Crystal & Space group & Case & Theory & Remark & E_surf [J/m²] \\
\hline
Cu2InSe2S & Cc, monoclinic & (010) slab, 17.6 Å thick film & HSE12s & doubtful: it includes the strain energy of another functional's geometry & 0.5 \\
ordered PbS0.5Se0.5 & I4_1/amd, tetragonal & (110) slab, 8.5 Å thick film & PET-MAD-S 1.6 (machine-learned potential) & - & 0.3 \\